Computed values

We ran r2SCAN0+SOC on ordered ZnS0.25Se0.5Te0.25 (I-42m, No. 121) (-2% [001] uniaxial strain) and found that its calculated smallest direct gap is 3.239 eV, its ΔE vs. the undeformed cell is 1.482 meV atom⁻¹ and its uniaxial stress (tension positive) is -0.994 GPa.
We ran r2SCAN-L on Mg3CaO2S2 (C2, No. 5) and found that its calculated smallest direct gap is 3.382 eV.
We ran PBEsol on diamond (carbon) and found that its calculated smallest direct gap is 5.585 eV. Measurements on C (Fd-3m) find a smallest direct gap of 7.3 eV (diamond, 298 K).
We ran r2SCAN on MoCdSrBaO6 (F-43m, No. 216) (in the BaSrZnMoO6 lattice) and found that its calculated smallest direct gap is 2.622 eV.